Simulation summary

compound  case  theory  remark  log10 of the net rate per site in s⁻¹ at 150 °C, ignoring competing reactions  log10 of the net rate per site in s⁻¹ at 250 °C, ignoring competing reactions  log10 of the net rate per site in s⁻¹ at 350 °C, ignoring competing reactions
amorphous HfO$_2$ with 6.7 OH/nm²  reaction [C6H5N]H* + Hf(OtBu)4 → [C6H5N]Hf(OtBu)3* + tBuOH (Hf(OtBu)4 = tetrakis(tert-butoxo)hafnium) at a full inhibitor layer of aniline (bound by aniline + OH* → C6H6N* + H2O; 4.2 per nm²), 1.19 nm² cell, gas at 10 Pa  transition-state theory on ωB97M-V//r²SCAN+rVV10  not checked against measurements; crowded by its periodic images; from a constrained structure, not a true saddle; one patch of a glass that a learned potential made; the products lie above the transition state; with estimated vibrations  -25.4  -22.1  -19.9